HISS predicts that the (100) surface of Pt4CuGa (C2/m) (11.0 Å film) (remark: doubtful: it includes the strain energy of another functional's geometry) has a surface formation energy of 1.9 J/m². LDA predicts that an arsenic-on-oxygen substitution (next to 3 Ca and 3 Mg) in MgCa₂O₃ (P3̄m1, trigonal) (1 in 12) has a net magnetic moment of the simulation cell (spin only) of 1 Bohr magnetons and a largest on-site spin moment of 0.637 Bohr magnetons. r2SCAN+D3(BJ)+SOC predicts that a neutral nitrogen-site vacancy (site 6 of 8) in RuMo₄Ti₃N₈ (Cm, monoclinic) (32-atom cell, from the pure elements) (remark: doubtful: it includes the strain energy of another functional's geometry) has a defect formation enthalpy ΔHf of 1.2 eV. r2SCAN predicts that SnIn₃Au₁₀Co₂ (Cm, monoclinic) has a magnetization M of 0.2 μB/atom. HSE12 gives Pb substituting for Bi in Pd9CuBi2 (P4/mmm) (1 in 4) a density of states within about 0.4 eV of the Fermi energy of 0.392 states/eV per atom. r2SCAN gives the (112̄0) Pd₅Pt surface (P6̄m2, hexagonal) (4.1 Å film) a mean nearest-neighbor separation of 2.629 angstrom, a height difference between the highest and lowest nuclei in the film of 2.640 angstrom and a min. internuclear distance of 2.515 angstrom. PET-OMat-S (machine-learned potential) gives a phosphorus-on-arsenic substitution (4-fold site) in Rh₄TiCa₂As₃ (P4̄m2, tetragonal) (1 in 9) a substitution energy of -0.4 eV. HISS gives NbTa₂Cr₃C₆ (P3m1, trigonal) a largest on-site spin moment of 2.444 Bohr magnetons. r2SCAN predicts that TaZrScO₆ (P4₂nm, tetragonal) has a harmonic mean of the directional hole effective masses of 2.033 m0. r2SCAN predicts that a neutral magnesium-site vacancy in AlAu₅Mg (P4/mmm, tetragonal) (28-atom cell) has a density of states within about 0.4 eV of the Fermi energy of 0.298 states/eV per atom. rVV10 predicts that a neutral sulfur-site vacancy (next to 3 Sn) in Sn₂NbS₄Se₂ (C2/m, monoclinic) (27-atom cell) has a density of states within about 0.4 eV of the Fermi energy of 0.289 states/eV per atom. SCAN+rVV10 predicts that SnAu₂Sb (R3̄m, rhombohedral) has a density of states within about 0.2 eV of the Fermi energy of 0.456 states/eV per atom and a mean Fermi speed of 10.48 10⁵ m/s.